[DFT-r2SCAN] amorphous indium tin oxide (In:Sn = 5:1 in atomic ratio) with interstitial hydrogen (remark: a learned potential made the glass; the activation energy is too high, to judge by measurements on In-Ga-Zn oxides): standard deviation over samples of the long-range migration barrier from the deepest site (charge +1) = 0.10 eV
[DFT-HSE06] As vacancy in the interfacial region of pseudomorphic Al0.25Ga0.75As on GaAs(001), 9.2 Å into the GaAs from interface 1, at a site bonded to 4 Ga (remark: one site in one model; one charge is only metastable; this method missed its lab check): transition level above valence band of GaAs (+3/+1) = -0.07 eV, transition level below conduction band of GaAs (+3/+1) = 1.32 eV, transition level above valence band of Al0.25Ga0.75As (+3/+1) = 0.07 eV, transition level below conduction band of Al0.25Ga0.75As (+3/+1) = 1.50 eV, transition level above valence band of GaAs (+2/+1) = -0.23 eV, transition level below conduction band of GaAs (+2/+1) = 1.47 eV
[RPBE//rev-vdW-DF2] the reaction Al(dmap)(CH3)2* → Al(dmap)(CH3)* + CH3* on Al-terminated Ni2Al3(10-11), dmap: 1-dimethylamino-2-propoxide (remark: this method puts whole depositions too far uphill): reaction energy (each species adsorbed separately) = -0.84 eV
[rev-vdW-DF2] H2(ads) on Ru(10-15) with an initial acetylacetonate coverage of 2.4 per nm², 1.69 nm² cell, acac: acetylacetonate (remark: it may split as it lands): net Bader charge on the adsorbate = 0.00 e, work function change on adsorption = 0.12 eV, highest harmonic wavenumber of the adsorbate = 2546 cm-1
[r2SCAN + T-matrix] 3C-carborundum (F-43m), iodine dopant on a carbon site, charge +3 (remark: not checked against measurements; the defect's scattering is probably a little low; a charged defect's resonance can depend on the cell's size): lowest resonant phonon-scattering frequency (sharp or broad, from the scattering phase shifts) = 4.1 THz
[DFT-r2SCAN] B-diniobium pentoxide, cobalt dopant on a niobium site (remark: this charge state isn't settled): Bader charge of the Co atom (defect charge +5) = 1.75 e, Bader charge of the Co atom (defect charge +3) = 1.68 e, Bader charge of the Co atom (defect charge -1) = 1.71 e, Bader charge of the Co atom (defect charge -2) = 1.60 e
[r2SCAN with a full core hole] In-Ga-Zn oxide (amorphous, 1:3:2 metal atomic ratio), O atom (of a hydroxyl; neighbours Ga at 1.92 Å (which has 5 O), In at 2.18 Å (5 O); H at 0.980 Å; 0.98 Å from the defect) at interstitial H (charge +1; as a hydroxyl; nearest metals Ga at 2.5 Å, In at 2.6 Å, Zn at 2.7 Å, Ga at 2.9 Å and Ga at 3.3 Å), 1 eV broadening, energy scale calibrated to ZnO's measured peak (remark: not checked against measurements; a learned potential made the glass): peak cross-section of the O K-edge absorption (1st of 3 peaks) = 1.28 Mb, peak cross-section of the O K-edge absorption (2nd of 3 peaks) = 0.92 Mb, peak cross-section of the O K-edge absorption (3rd of 3 peaks) = 0.49 Mb
[RPBE//rev-vdW-DF2] atomic I adsorbed on Ni/Si-terminated NiSi(111) precovered with 1.9 dmap per nm², 1.54 nm² cell, dmap: 1-dimethylamino-2-propoxide (remark: the same calculation in rev-vdW-DF2 missed its lab check on clean surfaces; the layer has a lower arrangement that the search missed; the clean surface's cell may differ in width): change in adsorption energy from the clean surface (positive if weaker) = -0.61 eV
[ωB97M-V//ωB97X-D3(BJ)] homogeneous gas-phase addition reaction Mo((CH3)3CN)2(N(CH3)2)2 + SiH4 → Mo((CH3)3CNH)((CH3)3CN)(N(CH3)2)2(SiH3): Eckart tunneling factor at the highest transition state (100 °C) = 1, Eckart tunneling factor at the highest transition state (200 °C) = 1, Eckart tunneling factor at the highest transition state (300 °C) = 1, Eckart tunneling factor at the highest transition state (400 °C) = 1
[ωB97X-D3(BJ)] gas-phase protonolysis TS for MoO(NH2)2Cl2 + NH3 → MoO(NH2)3Cl + HCl, singlet path, step 2 of 2: H-Cl distance (bond that the reaction forms) = 1.44 Å, H-Cl Mayer bond order (bond that the reaction forms) = 0.71
[harmonic transition-state theory on RPBE//rev-vdW-DF2] splitting of adsorbed CoH(PF3)4 into adsorbed Co(PF3)4 and one hydrogen adatom on Si-terminated CoSi2(111) with silicon predeposited at an areal density of 6.1 atoms/nm², 1.49 nm² cell (remark: the barrier may be too low, as DFT didn't follow the whole path; the reactant is unbound in this method, so this means little): log10 of the forward rate constant in s⁻¹ (200 °C) = 7.5, log10 of the forward rate constant in s⁻¹ (300 °C) = 8.4, log10 of the forward rate constant in s⁻¹ (400 °C) = 9.0
[TASK] H_i point defect near the interface of a-La2O3 on a-SiO2, 1.6 Å into the amorphous La2O3 from interface 2, bonded to 1 La + 1 O at charge +1, bonded to 3 La at charge -1 (remark: one site in one model; a metastable level in HSE06; the H stays a proton, with its electrons on the stack's own atoms; the same calculation in HSE06 missed its lab check): transition level above valence band of amorphous La2O3 (+1/0) = 3.89 eV, transition level above valence band of amorphous La2O3 (0/-1) = 1.34 eV
[DFT-r2SCAN] In-Ga-Zn oxide (amorphous, 1:3:6 metal atomic ratio), O atom (of a hydroxyl; neighbours Zn at 1.99 Å (which has 4 O), Zn at 2.01 Å (4 O), Zn at 2.04 Å (4 O); H at 0.971 Å; 0.97 Å from the defect) at interstitial H (charge +1; as a hydroxyl; nearest metals Zn at 2.5 Å, Zn at 2.5 Å, Zn at 2.6 Å, Ga at 3.1 Å and In at 3.6 Å) (remark: such values missed their lab check; a learned potential made the glass; includes a lasting rearrangement of the glass): quadrupole coupling C_Q of ¹⁷O = -6.46 MHz, field-gradient asymmetry η = 0.32
[DFT-PBEsol] α-cristobalite SiO2(101) with 4.9 single silanols per nm², band of the free O-H stretch of hydrogen-bonded OH2 bonded to Y (one mode per cell) at the reacting site before the step Y-O-H* + HfCl4 → Y-O-HfCl3* + HCl (earlier: YCp3 binds at O-H and loses Cp as CpH, then H2O replaces the grafted group's Cp with OH, releasing CpH (twice)), 1.6 nm² cell (remark: one OH had gained or lost an atom beforehand, which the equation doesn't show): mean length of the stretching bonds = 0.973 Å
[DFT-HSE06] gallium mononitride, complex formed by a native nitrogen interstitial and an iron dopant on a gallium site, net spin 3 μB at charge +1 and 4 μB at charge 0, in a metastable form at charge +1 (remark: may be a broken-symmetry spin state): transition level above valence band (+1/0) = 1.56 eV, transition level below conduction band (+1/0) = 1.65 eV
[r2SCAN on r2SCAN+rVV10 geometries] bare Ti(0001) surface, Cl atom (in Cl2Hf; bonded to Hf, and to 2 Ti of the surface; one of 2 alike) of reacted HfCl4 (split into Cl2Hf (on Ti) and 2 × Cl (on Ti)), coverage 0.84 per nm² (remark: other products may be lower): Bader charge of Cl (ground state) = -0.80 e, Bader charge of Cl (with the core hole, counting its charge) = -0.19 e, adsorbate's gain of Bader electrons with the core hole (which overstates the charge transfer) = 0.70, range of the initial-state Cl 2p3/2 shifts over the like atoms (highest less lowest) = 0.09 eV
[r2SCAN+rVV10] one O2 molecule on free-standing monolayer 1H-MoS2 with one Mo vacancy, in its physisorption well (remark: the molecule can also react with the sheet): largest displacement of an atom of the sheet = 0.01 Å, net spin moment = 2 μB
[DFT-r2SCAN] platinum (Fm-3m), in shear on (110) along [1-10], other stresses relaxed (remark: a lower, probably false magnetic state was set aside; past the first instability in r2SCAN): distance between the Pt-Pt neighbours that the load stretches most (at 7% shear strain) = 2.845 Å, distance between the Pt-Pt neighbours that the load stretches most (at 10.5% shear strain) = 2.880 Å, distance between the Pt-Pt neighbours that the load stretches most (at 14% shear strain) = 2.918 Å, distance between the Pt-Pt neighbours that the load stretches most (at 17.5% shear strain) = 2.956 Å, distance between the Pt-Pt neighbours that the load stretches most (at 19.2% shear strain) = 2.975 Å, distance between the Pt-Pt neighbours that the load stretches most (at 20.1% shear strain) = 2.985 Å
[DFT-r2SCAN] an SnS-type monolayer of SnSe, at +2% biaxial strain, in a form that is relaxed from a start with the two planes slid opposite ways, and the metals close together between the chalcogens, on the polar form's lattice (remark: not checked against measurements): energy relative to the polar form = 151.75 meV per 4-atom cell
[G0W0@ωB97X-D3(BJ)//ωB97X-D3(BJ)] gaseous MoCp(OH)2, name: (cyclopentadienyl)dihydroxomolybdenum (remark: not checked against measurements; a ground state's spin is unsure): binding energy of occupied level 7 (counted from the highest, with levels of like energy grouped) = 11.3 eV, binding energy of occupied level 8 (counted from the highest, with levels of like energy grouped) = 11.7 eV, binding energy of occupied level 9 (counted from the highest, with levels of like energy grouped) = 12.1 eV, binding energy of occupied level 10 (counted from the highest, with levels of like energy grouped) = 13.5 eV, binding energy of occupied level 11 (counted from the highest, with levels of like energy grouped) = 13.6 eV, binding energy of occupied level 12 (counted from the highest, with levels of like energy grouped) = 14.2 eV
[DFT-HSE06] monoclinic HfO2 (P21/c), Nb on Hf's site next to interstitial N, in its lowest form at each charge (remark: not checked against measurements): transition level above valence band (+2/0) = 2.22 eV, pressure coefficient of the transition level's height above the valence band (+2/0) = 9 meV/GPa, pressure coefficient of the transition level's depth below the conduction band (+2/0) = -9 meV/GPa
[RPBE + transition-state theory with a kT/h prefactor] •Si≡O_3 centre near the polar-face 4H-SiC/SiO2 interface, 4.6 Å into the amorphous SiO2 from interface 1, the Si face, (0001), of 4H-SiC against SiO2, total charge 0, reaction: Si-H + H2S → Si-SH + H2 (remark: one path at one site in one model; an end point may not be fully relaxed; the path dips below its end; the products have a lower arrangement; not checked against measurements): log10 of the zero-point-corrected reverse rate per second (at 125 °C) = -13.4, log10 of the zero-point-corrected reverse rate per second (at 400 °C) = -2.4
[DFT-r2SCAN] amorphous In-Ga-Zn oxide (In:Ga:Zn = 4:1:1), In atom (bonded to 5 O at 2.06 to 2.47 Å), defect-free, quenched sample 5 (remark: such values missed their lab check, which had only other elements; a learned potential made the glass): quadrupole coupling C_Q of ¹¹⁵In = 271 MHz, field-gradient asymmetry η = 0.27
[r2SCAN+rVV10] (100) surface of Si0.5Ge0.5, reconstructed p(2×2) with buckled dimers and initially bare, after adsorbing 13.1 H per square nanometre, removal of one surface atom as SiH4(g), 1.23 nm² cell (remark: not checked against measurements; a rebuilt layer, which a real surface needn't reach; an upper bound; one random arrangement of the alloy): removal energy (at the easiest site found, with any ligands taken from the surface) = 0.31 eV